DFT results

CdIn2Se4 [P-42m], on the lattice of MgIn2Se4
functional: DFT-r2SCAN
elastic tensor component C33: 47.37 GPa
elastic tensor component C44: 23.44 GPa
Poisson's ratio νH in the Hill approximation: 0.302
longitudinal acoustic velocity (polycrystalline average): 3.343 km s⁻¹
transverse elastic wave velocity in the polycrystal: 1.782 km s⁻¹
elastic Debye temperature θD: 193.8 K